Computed values

According to DFT (PBEsol), the (110) face of V4Pt5Au in P4/mmm, tetragonal (3.8-Å-thick slab) has a DOS within ~0.2 eV of E_F of 1.202 states/eV per atom.
At the SevenNet-0 (machine-learned potential) level, VMoIr10 in Imm2, orthorhombic shows a bulk modulus B of 316 GPa.
At the r2SCAN+D3(BJ)-ATM level, HfAuAl in P-62m, hexagonal shows a formation energy per atom of -0.63 eV per atom.
According to HSE06 hybrid DFT, the (010) face of Ga3AlP3As in Pmm2, orthorhombic (9.7-Å-thick slab) has a mean nearest-neighbor separation of 2.361 angstrom, a separation of the film's two opposite outermost atomic planes of 8.421 angstrom and a shortest interatomic distance of 2.319 angstrom.
At the r2SCAN+rVV10 level, a gallium substitutional on zinc in Rb2ZnPo2 in Ibam, orthorhombic (on 1 of 6 sublattice sites) (remark: doubtful: it includes the strain energy of another functional's geometry) shows an energy of substitution of 0.82 eV.
At the HSE06 hybrid DFT level, the (110) face of V4MoMn5 in P4/mmm, tetragonal (4.0-Å-thick slab) shows a work function of 4.61 eV.
At the PET-OMAD-S (machine-learned potential) level, Ca4RhAg3 in R-3m, rhombohedral shows a lowest ω_opt(Γ) (< 0 if imaginary) of 53.00 cm⁻¹.
At the DFT (PBEsol) level, a (010)-cut slab of Y2NiGe (thickness: approx. 8 Å, indexing: ordered cell, substitution: Pt for outermost Ni) shows a work function of 3.51 eV.
At the MVS level, an arsenic substitutional on nitrogen (site 3 of 4) in In5GaN4Sb2 in Cm, monoclinic (doped with 25% arsenic) shows a DOS within ~0.4 eV of E_F of 0.094 states/eV per atom.
According to rVV10, SbGaTe3 in P2_1/m, monoclinic (remark: without LO-TO splitting) has a highest phonon wavenumber at q = 0 (without LO–TO splitting) of 210 cm⁻¹.
At the vdW-DF-cx level, a rubidium substitutional on potassium (8-fold site) in K2As3 in Fmmm, orthorhombic (on 1 of 12 sublattice sites) shows a calculated widest band gap in the vicinity of the Fermi level of 0.426 eV and a calculated E_LUMO − E_HOMO of 0.426 eV.
According to rev-vdW-DF2, the (100) face of Hf2Nb3TiC6 in C2/m, monoclinic (9.5-Å-thick slab) (remark: doubtful) has a DOS within ~0.2 eV of E_F of 0.451 states/eV per atom.
According to HSE03, the (001) face of ZrTa5Mo6 in Immm, orthorhombic (20.4-Å-thick slab) has a calculated E_g of 0.00 eV.
According to DFT (PBEsol), a neutral lanthanum-site vacancy in LaTiSb2 in P4/nmm, tetragonal (cell size N_atoms = 32) has a DOS within ~0.4 eV of E_F of 0.804 states/eV per atom.
At the HSE06 hybrid DFT level, a zinc substitutional on aluminum in TaW6Al in P4/mmm, tetragonal (on 1 of 4 sublattice sites) shows a DOS within ~0.4 eV of E_F of 0.529 states/eV per atom.
At the DFT (PBEsol) level, Mn2CoSn in F-43m, cubic (remark: doubtful) shows a DOS within ~0.4 eV of E_F of 0.975 states/eV per atom, a DOS spin polarization near E_F of 52.19 % and a largest local magnetic moment (spin contribution) of 2.969 μ_B.